Within r²SCAN ΔSCF on r²SCAN+rVV10 geometries, an N atom (in N2, which has no bond to the surface; bonded to N; one of 2 alike) of reacted N2O (split into N2 (with no bond to the surface) and O (on Si)) on (2×1)-reconstructed Si(100) surface with one Si–NH<sub>2</sub> and one Si–H per dimer, all Si–NH<sub>2</sub> on the same side of the row (0.85 nm⁻² coverage) (remark: not checked against measurements; other products may be lower) is found to have a ΔBE_initial(N 1s) vs N bonded to N in gas-phase N<sub>2</sub>O of 0.17 eV.
An N atom (bonded to 3 Si at 1.71 to 1.78 Å; 4.8 Å from the defect's centre; 5.3 Å into the amorphous Si3N4 from the interface at the N face (000-1) of GaN) at an N vacancy (charge 0; spin moment 1 μB; 5.1 Å into the amorphous Si3N4 from the interface at the Ga face (0001) of GaN) in a stack of Si3N4 on the polar faces of GaN was studied in PBEsol ΔSCF on HSE06 geometries (remark: atoms' shifts narrowly missed their lab check; one small model of the interface; includes a wider rearrangement of the stack; atoms move off their sites; a lower structure may be missing; includes this model's interface dipole), where its initial-state (IS) core-level shift ΔE<sub>IS</sub> of N 1s, with the mean binding energy inside the defect-free GaN taken as zero equals -1.00 eV and its ΔE<sub>B</sub>(N 1s), final-state component, referred to the average line inside the GaN in the defect-free structure equals 0.82 eV.